Calculated properties

According to transition-state theory on r²SCAN+rVV10, the reaction O-WF5* + N2H4 → O-WF4(NHNH2)* + HF (co-reactant's ligand exchange; following O-H* + WF6 → O-WF5* + HF; the grafted W is bonded to one O of the surface) on α-cristobalite SiO2(101) with 4.9 single silanols per nm² (1.63 nm² cell) (remark: this method missed its lab check on barriers; a higher saddle may lie on the way; a lower path may exist; the products lie above the transition state) has a log10 of the rate constant of crossing the barrier in s⁻¹ (from the adsorbed state, 400 °C) of 2.6.